Simulation summary

BiSbSe3 (No. 10)
functional: LDA
remark: doubtful: it includes the strain energy of another functional's geometry
E_mix (ref. Bi2Se3 and Sb2Se3, both R-3m): 1.774 meV/atom

BiSb3Se6 (No. 6)
functional: LDA
remark: doubtful: it includes the strain energy of another functional's geometry
E_mix (ref. Bi2Se3 and Sb2Se3, both R-3m): 4.049 meV/atom